Crystal, Symmetry, Theory, Result
TlGaO2, Ima2, r²SCAN+rVV10, density 8.21 g/cm³; energy above competing phases -9 meV/atom; cohesive energy 4.34 eV/atom
Ca4CrIrV2O12, "P-1, No. 2", r²SCAN+U, density 5.36 g/cm³; energy above competing phases 60 meV/atom